* L12 Fe$_3$Pt (111) surface in No. 221, 6.5 Å thick film: DFT (PBE) mean distance to the nearest neighbour 2.627 Å, distance between the film's outermost nuclei 4.338 Å, shortest distance between two atoms 2.612 Å
* Hf3SnSe8 in P-3m1, sheet, 1 layer: DFT (LDA) energy of formation -1.01 eV per atom
* trigonal Pb$_3$C$_2$Ge (11-20) surface in No. 156, 6.0 Å thick film: DFT (PBE) ionization potential 3.69 eV
* triclinic Li$_4$AlGa$_3$O$_8$ in No. 1: SevenNet-l3i5 (machine-learned potential) shear modulus (Hill average) 46.90 GPa, Young's modulus (Hill average) 118.9 GPa, highest zone-centre vibration of the computed cell 730.1 cm⁻¹, energy of mixing from LiGaO2 and LiAlO2 in the Pna21 structure 2.474 meV/atom, Poisson's ratio (Hill average) 0.267, longitudinal speed of sound in a polycrystal 6.331 km/s
* In2SbAs in P-4m2: r2SCAN+D4 highest zone-centre vibration of the computed cell 199.2 cm⁻¹, energy of mixing from InSb and InAs in the F-43m structure 24.69 meV/atom
* monoclinic ZrSe$_3$ in No. 11, ultrathin sheet, 2L: r2SCAN+D3(BJ) electron affinity 4.92 eV
* TaWTe4 in P-6m2: rev-vdW-DF2 density of states within about 0.4 eV of the Fermi level 0.445 states/eV per atom
* trigonal CdHg$_2$Se$_3$ in No. 156, $\mathrm{V_{Hg}}^{×}$ defect (site 1 of 2), 24-atom supercell: revPBE (remark: doubtful) net spin moment of the cell 0.033 μB
* rhombohedral B$_2$NP in No. 160: DFT (PBEsol) lattice constant a 2.893 Å, lattice constant c 14.42 Å
* WSSe, neutral W vacancy in a sheet, 36-atom cell: DFT (r2SCAN) (remark: doubtful) ionization potential 5.16 eV
* AlSb: PBE+D3(BJ) calculated widest gap near the Fermi level 1.219 eV, calculated gap between filled and empty levels 1.219 eV [expt.: band gap = 1.65 eV (zincblende)]
* tetragonal HfZrGe$_2$O$_8$ in No. 82, $\mathrm{Al_{Ge}}$ defect (site 2 of 2), substituted fraction x = 1/4: DFT (PBEsol) (remark: doubtful: it includes the strain energy of another functional's geometry) substitution energy -1.33 eV
* Ge3Si7 in Cm, neutral Si vacancy (site 1 of 7), 30-atom cell, Si-rich: SevenNet-l3i5 (machine-learned potential) defect formation energy 2.50 eV
* monoclinic TiGeSi (001) surface in No. 15, 10.9 Å thick film: DFT (PBE) density of states within about 0.2 eV of the Fermi level 0.685 states/eV per atom
* trigonal PdTeSe in No. 156: r2SCAN+rVV10 density of states within about 0.4 eV of the Fermi level 0.406 states/eV per atom
* Mg2CdZn3O6 in P31m: WC mean electron mass 0.20 electron masses
* orthorhombic La$_2$PtAu in No. 38, $\mathrm{Sr_{La}}$ defect (next to 3 Au and 4 Pt), x_Sr = 8.33%: DFT (PBEsol) lattice constant a 4.654 Å, lattice constant b 3.979 Å, lattice constant c 11.02 Å, mean distance from the doped site to its 7 nearest neighbours 3.190 Å, change in volume per atom 0.495 %
* orthorhombic Mn$_3$Fe$_2$RuAs$_3$ in No. 38: DFT (PBE) volume 13.7 Å³ per atom
* hexagonal HfNbCN in No. 187, $\mathrm{V_{Hf}}^{×}$ defect, 32-atom cell, μ$_i$ = μ$_i$(pure element): DFT (PBEsol) defect formation energy 5.37 eV
* rhombohedral Au$_2$CuSn$_3$ (11-20) surface in No. 167, 11.1 Å thick film: DFT (PBEsol) work function 4.39 eV
* monoclinic In$_6$Al in No. 12: r2SCAN+D3(BJ)-ATM calculated band gap 0.00 eV
* rutile TiO$_2$ in No. 136: DFT (r2SCAN) calculated smallest direct gap 2.242 eV [expt.: smallest direct gap = 3.2 eV (rutile)]
* monoclinic Sn$_2$Ge$_6$S$_3$Se$_5$ in No. 6, ultrathin sheet, 2L: DFT (LDA) hole mass (harmonic mean over directions) 0.266 m_e
* cubic Y$_4$P$_3$N in No. 221: DFT (PBE) (remark: doubtful: the cell and its end members may not have kept one structure) energy of mixing from YN and YP in the Fm-3m structure 215.9 meV/atom
* rhombohedral Mg$_3$SeO$_6$ in No. 148: rSCAN calculated band gap 3.07 eV
* Ga2Al4PAs5 in P3m1, Be substituting for Al (site 1 of 4), 25% Be: vdW-DF-cx (remark: doubtful) net spin moment of the cell 0.001 μB, largest spin moment on one atom 0.001 μB
* monoclinic NaOH (010) surface in No. 11, 8.4 Å thick film: HSE06@PBE calculated band gap 4.29 eV
* Ni3Ge2 in P-6m2: DFT (PBEsol) calculated band gap 0.00 eV
* tetragonal Ba$_4$Sn$_2$TiRuO$_{12}$ in No. 139: DFT (r2SCAN) (remark: doubtful: it includes the strain energy of another functional's geometry) energy of formation -2.60 eV per atom
* orthorhombic Th$_2$SiGe in No. 26: PET-MAD-S 1.6 (machine-learned potential) lowest optical phonon at the zone centre (negative if imaginary) 73.18 cm⁻¹
* β-Sn$_3$N$_4$ in No. 176: PET-OMat-S (machine-learned potential) shear modulus (Hill average) 29.68 GPa, Young's modulus (Hill average) 81.66 GPa, elastic constant C11 148.2 GPa, elastic constant C12 99.36 GPa, elastic constant C13 64.47 GPa, elastic constant C33 240.3 GPa [expt.: Sn3N4 (γ, spinel, Fd-3m): shear modulus = 64 GPa (nanoindentation)]
* MnFe6 in C2/m: MACE-MPA-0 (machine-learned potential) (remark: without LO-TO splitting) top optical phonon 165 cm⁻¹